Computed values

We ran r²SCAN on Ti2AlN MAX phase and found that its phonon-limited resistivity at 300 K is 17.9 μΩ cm. In the lab, it shows a resistivity of 25 μΩ cm (MAX phase, 300 K, residual resistivity ratio 8.5).